r²SCAN on HSE06 geometries predicts that substitutional Cu on the Si site in 3C-SiC [No. 216] (3C polytype, charge 0, spin 3/2, about Td symmetry, nucleus: Si with 4 C at 1.86 to 1.89 Å, 3.09 Å from the atom with the most spin, mean of 12 alike) (remark: the isotropic part lacks core polarization) has an isotropic hyperfine interaction with the ²⁹Si nucleus of 4.28 MHz and an anisotropic ²⁹Si hyperfine constant b (A∥ = a + 2b) of -0.47 MHz.

PBEsol on HSE06 geometries predicts that the Zn–Cr complex (Zn_{Si}–Cr_{i}) in Si (charge 0, spin 2, about Cs symmetry, nucleus: Si with 4 Si at 2.33 to 2.36 Å, 4.86 Å from the atom with the most spin, mean of 2 alike) (remark: the isotropic part lacks core polarization) has an isotropic hyperfine interaction with the ²⁹Si nucleus of -8.59 MHz and an anisotropic ²⁹Si hyperfine constant b (A∥ = a + 2b) of -0.61 MHz.